[ωB97X-D3(BJ)] MoClF₃ + HF → MoF₄ + HCl protolysis transition state in the gas phase, triplet pathway: breaking Mo–Cl bond length = 2.48 Å, order of the breaking molybdenum-chlorine bond from Mayer analysis = 0.68, breaking H–F bond length = 1.06 Å, order of the breaking hydrogen-fluorine bond from Mayer analysis = 0.60, bond-forming Mo···F distance = 2.10 Å, Mayer bond order of the forming Mo-F bond = 0.41